Calculated properties

| compound | space group | case | theory | surface energy γ̄ (mean of top and bottom surfaces) [J/m^2] | mean direction-averaged surface stress (tensile positive) [N/m] |
|---|---|---|---|---|---|
| (0001)-oriented rhombohedral Sb16Te3 surface | R-3m | terminated by Sb over Sb, Sb, Sb, Sb, Sb, Sb, Sb, Sb, Sb, Sb, Sb and Sb and, on the other side, terminated by Te over Sb | r²SCAN+rVV10 | 0.22 | 0.8 |
| (10-11)-oriented rhombohedral Y2Rh3Pt surface | R-3m | terminated by half a plane of Y over Rh and, on the other side, terminated by half a plane of Y over Rh2Pt | r²SCAN | 1.84 | 1.9 |